DFT results

Task: estimate the PBEsol on r²SCAN geometries result for TaN (No. 187).
Answer: formation energy -1.33 eV/atom
Experimentally, TaN (phase not stated) has a formation enthalpy of -58.2 kcal/mol (298 K).